crystal, symmetry, case, functional, remark, smallest-magnitude principal value of the ⁶⁹Ga hyperfine tensor [MHz], intermediate-magnitude principal value of the ⁶⁹Ga hyperfine tensor [MHz], principal value of A(⁶⁹Ga) with the greatest magnitude [MHz]
wurtzite GaN, P63mc, "Ca on Ga's site next to interstitial F, charge -1, spin 1/2, about C1 symmetry, nucleus: Ga with 4 N at 1.89 to 1.94 Å, 1.89 Å from the atom with the most spin", hybrid DFT (HSE06), the isotropic part lacks core polarization, -112, -127, -129
monoclinic gallium sesquioxide, -, "Ca_Ga, charge +1, spin 1, on the Ga site with 6 O at a mean 2.00 Å, about C1 symmetry, nucleus: Ga with 4 O at 1.81 to 1.88 Å, 3.59 Å from the atom with the most spin", hybrid DFT (HSE06), the isotropic part lacks core polarization, -29.9, -30.1, -31.2
argutite (germanium(IV) oxide), -, "Ga_Ge–Al_Ge complex, charge 0, spin 1, about Cs symmetry, nucleus: Ga with 6 O at 1.87 to 2.06 Å, part of the defect, 2.06 Å from the atom with the most spin", hybrid DFT (HSE06), the isotropic part lacks core polarization, -35.3, -36.1, -38.0
InGaZnO4 (indium gallium zinc oxide), #10, "Li_Zn–Al_Zn complex, Ga and Zn ordered in rows, charge +1, spin 1/2, about C1 symmetry, nucleus: Ga with 5 O at 1.87 to 2.12 Å, 1.92 Å from the atom with the most spin", hybrid DFT (HSE06), the isotropic part lacks core polarization, -80.3, -81.8, -84.8